Simulation summary

cubic Cu<sub>2</sub>CoO<sub>4</sub> (#227) was studied in HSEsol, where its average volume per atom equals 9.7 Å3/atom.
tetragonal MnFe<sub>2</sub>Co<sub>3</sub> (#123) was studied in r2SCAN meta-GGA, where its bulk modulus equals 207 GPa.
Within r2SCAN meta-GGA, Pd5Se8 (F-43m) is found to have a calculated bandgap of 0.00 eV.
The (013) face of orthorhombic HfTaB<sub>2</sub> (#38) was studied in r2SCAN meta-GGA, where its specific surface energy equals 3.11 J m⁻².
tetragonal Ti<sub>2</sub>NbSi (#86) (double counting: fixed, bands: r2scan, kelvin: 600) was studied in r2SCAN+DMFT at 600 K with a fixed double counting, paramagnetic, where its gap in the paramagnetic DMFT spectral function equals 0.0 eV, its DMFT mass enhancement equals 1.15, its Sommerfeld coefficient γ per formula unit from DMFT equals 7.7 mJ/(mol K²), its long-time local moment from DMFT equals 0.14 μ_B and its DMFT instantaneous local magnetic moment equals 1.74 μ_B.
Within r2SCAN meta-GGA, monoclinic Fe<sub>5</sub>CoAl<sub>6</sub> (#10) (remark: the magnetic order is undecided) is found to have a maximum local magnetic moment of 2.22 μ_B, a saturation magnetization of 0.00 T, a magnitude of the spin polarisation of the Fermi-level density of states of 0.00 % and a magnetic energy difference ΔE = E<sub>other</sub> − E<sub>FM</sub> (lowest-energy other order) of -2 meV per magnetic atom.
Ca5La (P-6m2) was studied in r2SCAN meta-GGA, where its E<sub>form</sub> equals 0.01 eV/atom.
Within r2SCAN meta-GGA, orthorhombic Cs<sub>2</sub>PdBi<sub>2</sub> (#63) is found to have an E<sub>form</sub> of -0.51 eV/atom.